Calculated properties

compound	symmetry	system	functional	remark	result
hydroxylated (1̄11) surface of monoclinic HfO₂ with 2.3 terminal OH/nm² and 2.3 bridging OH/nm²	-	band of the bend of OH bonded to two Hf (the highest in wavenumber of 4 such; one mode per cell) at the reacting site after the step O-H* + O-Hf(OH)3* → (O)2Hf(OH)2* + H2O (earlier: HfCl4 binds at O-H and loses Cl as HCl, then H2O replaces the grafted group's Cl with OH, releasing HCl (three times)), slab model with a cell area of 1.3 nm²	rev-vdW-DF2	such values missed their lab check in r2SCAN+rVV10; the product may have lower forms	harmonic vibrational wavenumber ν̃ 1064 cm-1
(101) surface of α-cristobalite SiO₂ with 4.9 Q³ silanols/nm²	-	band of the torsion of OH bonded to Si (one mode per cell) at the reacting site before the step O-HfCl3* + iPrOH → O-HfCl2(OiPr)* + HCl (earlier: HfCl4 binds at O-H and loses Cl as HCl), slab model with a cell area of 1.6 nm²	GGA-PBEsol	such values missed their lab check in r2SCAN+rVV10	harmonic vibrational wavenumber ν̃ 529 cm-1
Ir(111), with a quarter layer of O in fcc hollows (2×2)	-	band of the skeletal bend at CH bonded to two C and Ru (mixed with the antisymmetric Ru-C stretch of CH bonded to two C and Ru; 2 modes per cell) at the reacting site after the step RuCp2 → Ru(C5H5)* + C5H5*, 1.0 nm² cell	r²SCAN+rVV10	such values missed their lab check in r2SCAN+rVV10; the product may have lower forms	harmonic vibrational frequency (intensity-weighted average) 585 cm-1; harmonic wavenumber with deuterium substituted for hydrogen 517 cm-1
clean Si0.25Ge0.75(001)-2×1	-	band of the rock of PH2 bonded to Si (one mode per cell) at the reacting site after the step PH3(g) → PH2* + H* (at the two atoms of one dimer (bare Si and bare Si)), 2.5 nm² cell	rev-vdW-DF2	the product may have lower forms	harmonic vibrational wavenumber ν̃ 665 cm-1
hydroxylated monoclinic ZrO₂(1̄11) (bridging OH density 4.5 nm⁻²)	-	band of the bend of OH bonded to Hf and Zr (the higher in wavenumber of 2 such; one mode per cell) at the reacting site after the step O-H* + HfCl4 → O-HfCl3* + HCl, slab model with a cell area of 1.3 nm²	rev-vdW-DF2	such values missed their lab check in r2SCAN+rVV10; the product may have lower forms	harmonic vibrational wavenumber ν̃ 754 cm-1
Si(100)-(2×1), with one NH2 and one H on each dimer, and every NH2 on the same side of the row	-	band of the rock of CH2 bonded to C and N (mixed with the rock of CH3 bonded to C; one mode per cell) at the reacting site after the step N-H* + Hf(NEtMe)4 → N-Hf(NEtMe)3* + HNEtMe, 1.2 nm² cell	GGA-PBEsol	the product may have lower forms	harmonic vibrational wavenumber ν̃ 752 cm-1
CuAu-I ordered InGaAs2	P-4m2	S on As's site next to interstitial H, In and Ga in alternate (001) planes (the real alloy is mostly random), charge 0, Cs symmetry, local vibrational mode: the 2nd highest of 5, a bend or wag of H across its bond to Ga	RPBE at r²SCAN's lattice	-	vibrational wavenumber in the harmonic approximation using a cell with 64 sites and a single k point 749 cm-1
Ru(0001), with a quarter layer of O in hcp hollows (2×2)	-	band of the antisymmetric Ru-O stretch of O bonded to three Ru and Ti (one mode per cell) at the reacting site after the step TiCl4 → TiCl3* + Cl*, 1.0 nm² cell	r²SCAN+rVV10	such values missed their lab check in r2SCAN+rVV10; the product may have lower forms	harmonic vibrational wavenumber ν̃ 329 cm-1
zinc blende ZnSe	-	aluminum–lithium complex (Al_Zn–Li_Zn), charge 0, Cs symmetry, local vibrational mode: the 2nd highest of 6	HSE06 at r²SCAN's lattice	-	vibrational wavenumber in the harmonic approximation using a cell with 64 sites and a single k point 397 cm-1
amorphous InGaZnO₄ slab bearing 6.9 OH per square nanometer of surface	-	band of the bend of OH bonded to Ga and In (the higher in wavenumber of 2 such; one mode per cell) at the reacting site after the step O-ZrCl3* + H2O → O-ZrCl2(OH)* + HCl (earlier: ZrCl4 binds at O-H and loses Cl as HCl), slab model with a cell area of 1.2 nm²	r²SCAN+rVV10	such values missed their lab check in r2SCAN+rVV10; one small patch, and a learned potential made the glass; other bonds also changed, which the equation doesn't show; the product may have lower forms	harmonic vibrational wavenumber ν̃ 1100 cm-1; harmonic wavenumber with deuterium substituted for hydrogen 808 cm-1
hydroxylated hexagonal La2O3(0001), with 10.0 OH per nm²	-	band of the Hf-O stretch of OH bonded to Hf and two La (mixed with the skeletal bend at La bonded to eight O; one mode per cell) at the reacting site after the step O-HfCl3* + H2O → O-HfCl2(OH)* + HCl (earlier: HfCl4 binds at O-H and loses Cl as HCl), 1.2 nm² cell	rev-vdW-DF2	such values missed their lab check in r2SCAN+rVV10; one of several forms of this termination; the product may have lower forms; less sure, as it couples to atoms that were held	harmonic vibrational wavenumber ν̃ 463 cm-1
wurtzite GaN	P6₃mc, no. 186	beryllium–sulfur complex (Be_Ga–S_N), charge 0, Cs symmetry, local vibrational mode: the 3rd highest of 5, mostly of atoms other than the defect's Be, in a phonon gap	RPBE at r²SCAN's lattice	its lab check passed, but had no case like this	ω_harm 401 cm-1
rutile SnO₂	-	fluorine–nitrogen complex (F_O–N_O), charge 0, C2v symmetry, local vibrational mode: the highest of 3	PBEsol at r²SCAN's lattice	its lab check passed, but had no case like this; may lie within the host's longitudinal optical band	ω_harm 795 cm-1
tungstenite (WS₂)	P6₃/mmc, no. 194	niobium–hydrogen complex (Nb_W–Hᵢ), 2H polytype, at the measured lattice, charge 0, C2v symmetry, local vibrational mode: the 2nd highest of 5	r²SCAN	-	ω_harm 1592 cm-1; harmonic wavenumber with deuterium substituted for the hydrogen atom of the defect 1128 cm-1
bixbyite Sc₂O₃	-	oxygen-site nitrogen (N_O), charge +4, C1 symmetry, local vibrational mode: the highest of 2	RPBE at r²SCAN's lattice	its lab check passed, but had no case like this	ω_harm 1065 cm-1
adsorbate-free W(110)	-	band of the bend of CH bonded to two C and W (the lower in wavenumber of 2 such; 2 modes per cell) at the reacting site after the step RuCp2 → Ru(C5H5)* + C5H5*, slab model with a cell area of 1.1 nm²	GGA-PBEsol	such values missed their lab check in r2SCAN+rVV10; the product may have lower forms	harmonic vibrational frequency (intensity-weighted average) 689 cm-1
β-Si3N4(0001) with 6.0 NH2 and 6.0 NH per nm²	-	band of the antisymmetric N-H stretch of weakly hydrogen-bonded NH2 bonded to Si (2 modes per cell) at the reacting site after the step N-H* + SiPh(OMe)3 → N-SiPh(OMe)2* + MeOH, 1.5 nm² cell	r²SCAN+rVV10	such values missed their lab check in r2SCAN+rVV10; the product may have lower forms	harmonic vibrational frequency (intensity-weighted average) 3588 cm-1; harmonic wavenumber with deuterium substituted for hydrogen 2644 cm-1
AlN(101̄0), clean surface	-	gain peak (mostly the symmetric C-H stretch of CH3 bonded to N) in the infrared difference spectrum (after less before, reacting groups only, field normal to the surface, 20 cm-1 line width) of the step Hf(NMe2)4 → Hf(NMe2)3* + NMe2*, slab model with a cell area of 0.9 nm²	r²SCAN+rVV10	the product may have lower forms	harmonic vibrational wavenumber ν̃ 2916 cm-1
wurtzite ZnO	-	silver–aluminum complex (Ag_Zn–Al_Zn), charge 0, C1 symmetry, local vibrational mode: the 3rd highest of 8	RPBE at r²SCAN's lattice	its lab check passed, but had no case like this	ω_harm 684 cm-1
B3 AlAs	-	carbon–silicon complex (C_As–Si_Al), charge 0, C3v symmetry, local vibrational mode: the 5th highest of 5 found about its light atoms, in a phonon gap	r²SCAN	its lab check passed, but had no case like this; further local modes may be missing	ω_harm 254 cm-1; ω_harm (defect ²⁸Si → ³⁰Si) 252 cm-1; ω_harm (¹²C → ¹³C at the defect's C) 253 cm-1
C	Fd-3m	interstitial C next to interstitial C, charge 0, C1 symmetry, local vibrational mode: the 5th highest of 5 found about its light atoms, mostly of atoms other than the defect's C and C	r²SCAN	the defect has a further local mode, which wasn't calculated	ω_harm 1536 cm-1; wavenumber ν̃ in the harmonic approximation with both defect C atoms labelled with C-13 instead of C-12 1530 cm-1
bare Mo(110)	-	band of the Mo-N stretch of N bonded to two C and two Mo (mixed with the skeletal bend at N bonded to two C and two Mo; one mode per cell) at the reacting site after the step NMe2* → MeN=CH2* + H* (earlier: NMe2 is adsorbed alone), 1.1 nm² cell	rev-vdW-DF2	such values missed their lab check in r2SCAN+rVV10; the product may have lower forms	harmonic vibrational wavenumber ν̃ 423 cm-1
cubic Y₂O₃	Ia3̄, no. 206	nitrogen–silicon complex (N_O–Si_Y), charge +2, C1 symmetry, local vibrational mode: the 3rd highest of 5, mainly a stretch of O-Si	HSE06 at r²SCAN's lattice	its lab check passed, but had no case like this	ω_harm 798 cm-1
c-In₂O₃	-	carbon–gallium complex (C_O–Ga_In), charge +2, C1 symmetry, local vibrational mode: the highest of 3 found about its light atoms, an asymmetric O-C-O stretch	RPBE at r²SCAN's lattice	its lab check passed, but had no case like this	ω_harm 1411 cm-1